DFT results

Within r2SCAN + one-dimensional multiphonon theory with HSE06 coupling, a Hf vacancy defect in HfO₂ (Pca2₁) (net spin moment: 0 μB for charge 0, 1 μB for charge -1) (remark: the same atoms are lower as another defect; a lower electronic state was found; the carrier changes its orbital on the way; one vibration describes it poorly; other routes probably dominate; such values missed their lab check badly, and real capture can be far faster) is found to have a direct multiphonon-emission cross section for valence-band hole capture at room temperature, q = -1 of 4e-21 cm².

Within PBE0-D3(BJ)//ωB97X-D3(BJ), electron ionization of gaseous V(OH)₃ with neutral loss of V(OH)₂ to leave OH⁺ and 2 free electrons (remark: not checked against measurements) is found to have a 0 K thermochemical limit for the reaction of 16.78 eV.

calcium-doped HfO₂ in the polar Pca2_1 phase, Ca on 3.12% of cation sites with compensating V_O on 1.56% of O sites (polar-phase (001) in-plane lattice, ε_∥ = -2%, this phase in its lowest-energy epitaxial orientation, single quasirandom Hf₃₁CaO₆₃ supercell) was studied in r2SCAN+rVV10 (remark: not checked against measurements), where its total energy relative to the ferroelectric orthorhombic (Pca2_1) film equals -25.2 meV per formula unit.

the Si-N bond-breaking reaction in wet etching of silicon nitride (modeled as a Si(NHSiH₃)₂F-NHSiH₃ cluster) by aqueous OH⁻ with N(CH₃)₄⁺ (associative route in 1 M pre-associated etchant with 3 extra explicit solvent waters) was studied in r2SCAN-D4/SMD//B3LYP-D4 (remark: this method missed its lab check), where its Gibbs energy change ΔG for forming the prereaction complex from the separated reactants at 25 °C equals 15.7 kJ mol⁻¹, its Gibbs free energy of the first transition state (Si-O bond formation) relative to the separated reactants at 25 °C equals 31.7 kJ mol⁻¹, its relative Gibbs energy of intermediate 1 (adduct, 25 °C, separated reactants = 0) equals -17.8 kJ mol⁻¹, its ΔG(IM2) relative to isolated reactants (adduct, T = 25 °C) equals 9.2 kJ mol⁻¹, its Gibbs energy of the third activated complex (breaking of the Si-N bond and transfer of H) minus that of the separated reactants at 25 °C equals 10.8 kJ mol⁻¹ and its ΔG_PC relative to isolated reactants (T = 25 °C) equals -39.3 kJ mol⁻¹.

The reaction SiHCl3(g) → SiHCl2* + Cl* (dissociative adsorption; SiHCl2 goes to the Ge atom and Cl to the Si atom) at neighbouring atoms of two dimers in one row (bare Si and bare Ge) on otherwise H-covered Si(001)-2×1 (2.36 nm² cell) was studied in RPBE//r2SCAN+rVV10 (remark: r2SCAN+rVV10 missed its lab check on barriers), where its energy barrier measured from the adsorbed state equals 0.20 eV, its saddle-point energy relative to the separated reactants equals 0.45 eV, its activation energy for the back reaction equals 2.01 eV and its ΔE‡_overall, largest rise from any state to a subsequent one equals 0.45 eV.

Within transition-state theory on r2SCAN+rVV10 (no better than guessing on published processes), the initial uptake of tetrakis(dimethylamido)hafnium with no inhibitor on bare Mo(110) versus amorphous HfO2 with 6.7 OH per nm² (precursor at 10 Pa) (remark: this method missed its lab check on sticking probabilities; first steps on ideal surfaces, not a film's selectivity; one patch of a glass that a learned potential made; this approach missed its lab check on selectivity; uptake on Mo(110) may be too high) is found to have a lg of the substrate-to-substrate uptake rate ratio, Mo(110) divided by HfO₂, T = 150 °C of 0.0, a lg of the substrate-to-substrate uptake rate ratio, Mo(110) divided by HfO₂, T = 250 °C of 0.0 and a lg of the substrate-to-substrate uptake rate ratio, Mo(110) divided by HfO₂, T = 350 °C of 0.0.

Within LAK with a full core hole on r2SCAN geometries, an O atom (neighbours Ga at 1.82 Å (which has 4 O), Zn at 1.88 Å (4 O), In at 2.21 Å (6 O)) in amorphous In-Ga-Zn-O (In:Ga:Zn = 1:1:4) (pristine structure from quench run 2, 1 eV line broadening, absolute energy scale set by the measured peak of ZnO) (remark: not checked against measurements; a learned potential made the glass) is found to have an O K-edge absorption cross section at the 1st of 2 peaks of 1.14 Mb and a σ_abs at O K-edge peak 2 of 2 of 0.40 Mb.

OH at an selenium site in freestanding monolayer 2H-WSe₂ was studied in rev-vdW-DF2 (remark: not checked against measurements), where its formation energy when neutral (from O2 gas, H2 gas and solid Se) equals -0.38 eV.

dissociative ionization of gas-phase GaF₂(OH) by electron impact to give GaF(OH)⁺ + F + 2e⁻ was studied in r2SCAN-D4//ωB97X-D3(BJ) (remark: not checked against measurements), where its 0 K thermochemical limit for the reaction equals 13.74 eV.

An In atom (bonded to 6 O at 2.12 to 2.36 Å) in amorphous In₂O₃ (a-In₂O₃) (defect-free, melt-quenched sample 4) was studied in r2SCAN with semicore states (remark: such values missed their lab check, which had only other elements; a learned potential made the glass), where its ¹¹⁵In quadrupolar coupling constant C_Q equals 226 MHz.

free-standing GeO₂ in the rutile structure (P42/mnm, (100) slab, thickness = 4 cation layers) (adsorbate-free) was studied in r2SCAN+rVV10 (remark: this method missed its lab check), where its relative change in interlayer spacing from the bulk value for cation layers 1 and 2 (layer 1 at the surface, mean of the two faces) equals 0.0 % and its relative change in interlayer spacing from the bulk value for cation layers 2 and 3 (layer 1 at the surface, mean of the two faces) equals 0.5 %.

A Zn atom (bonded to 4 O at 1.95 to 2.07 Å) in a-InGaZnO₄ (cooling rate 3 K/ps) (defect-free, melt-quenched sample 2) was studied in HSE06 on r2SCAN geometries (remark: such values missed their lab check; a learned potential made the glass), where its ⁶⁷Zn NMR quadrupolar coupling parameter C_Q equals -20.3 MHz.